We ran r2SCAN+rVV10 in VASP on thiophene adsorbed on fluorinated monoclinic HfO2(-111), with 18.3 F per nm² (0.76 intact molecules per nm²) (remark: not checked against measurements; the surface is metastable, as it has a lower form; a bond of the surface opens) and found that its adsorbate binding energy E_b (more negative = stronger binding) is -0.66 eV.

We ran rev-vdW-DF2 on SiH2N(C(CH3)(NCH3))(CH3) on Ir(111) (remark: this method missed its lab check) and found that its formation energy ΔE_f with respect to gaseous CH4, NH3, SiH4 and H2 is 1.15 eV.